DFT results

Calculations on 1T-Ta2CS2 [P-3m1] with r2SCAN meta-GGA yield a smallest eigenvalue of the plasma frequency tensor of 1.08 eV, an intermediate principal plasma energy normalized to the largest of 1, a solar absorptance of a flat surface of 50 %, a T_vis (daylight, 10 nm thick film) of 57 %, a localised surface plasmon Q factor (−ε_1/ε_2) for 633 nm light of 0.00 and an optical reflectance for 633 nm light of 26 %.
With r2SCAN meta-GGA, we obtain for SbO2 (antimony tetroxide) [P42/mnm, No. 136] a smallest eigenvalue of the plasma frequency tensor of 4.00 eV, an intermediate principal plasma energy normalized to the largest of 1, a solar absorptance of a flat surface of 57 % and a T_vis (daylight, 20 nm thick film) of 88 %.
With r2SCAN+rVV10, we obtain for Li17Mg5Pd7Ge7Te4 [R3m, No. 160] a smallest eigenvalue of the plasma frequency tensor of 0.02 eV, an intermediate principal plasma energy normalized to the largest of 1, a solar absorptance of a flat surface of 50 %, a T_vis (daylight, 10 nm thick film) of 78 %, a localised surface plasmon Q factor (−ε_1/ε_2) for 633 nm light of 0.20 and an optical reflectance for 633 nm light of 26 %.
With DFT (PBEsol), we obtain for Ba6NiIn2 [P-62m, No. 189] (wavelength: 633, thickness: 10) a smallest eigenvalue of the plasma frequency tensor of 1.73 eV, an intermediate principal plasma energy normalized to the largest of 1, an optical reflectance for 633 nm light of 54 %, a localised surface plasmon Q factor (−ε_1/ε_2) for 633 nm light of 0.27, a color coordinate L* of 79 and a CIE a* of 0.00.
With r2SCAN+rVV10, we obtain for Bi6TaO12 [R-3, No. 148] a smallest eigenvalue of the plasma frequency tensor of 0.88 eV, an intermediate principal plasma energy normalized to the largest of 1, a solar absorptance of a flat surface of 82 %, a T_vis (daylight, 10 nm thick film) of 88 %, a localised surface plasmon Q factor (−ε_1/ε_2) for 633 nm light of 0.00 and an optical reflectance for 633 nm light of 15 %.
With r2SCAN meta-GGA, we obtain for Ba2V2O5 [P4/mmm, No. 123] a smallest eigenvalue of the plasma frequency tensor of 1.33 eV, an intermediate principal plasma energy normalized to the largest of 1, a solar absorptance of a flat surface of 65 %, a T_vis (daylight, 10 nm thick film) of 76 %, a localised surface plasmon Q factor (−ε_1/ε_2) for 633 nm light of 0.00 and an optical reflectance for 633 nm light of 18 %.
Calculations on CaTi3N4 [R-3m, No. 166] (wavelength: 555, thickness: 200) with DFT (PBEsol) yield a smallest eigenvalue of the plasma frequency tensor of 3.43 eV, an intermediate principal plasma energy normalized to the largest of 1, an optical reflectance for 555 nm light of 19 %, a localised surface plasmon Q factor (−ε_1/ε_2) for 555 nm light of 0.00, a color coordinate L* of 52 and a CIE a* of 3.
Calculations on Mo2C8O2NCl2F2 [Amm2] with r2SCAN meta-GGA yield a smallest eigenvalue of the plasma frequency tensor of 0.09 eV, an intermediate principal plasma energy normalized to the largest of 0.43, a solar absorptance of a flat surface of 62 %, a T_vis (daylight, 10 nm thick film) of 92 %, a localised surface plasmon Q factor (−ε_1/ε_2) for 633 nm light of 0.49 and an optical reflectance for 633 nm light of 43 %.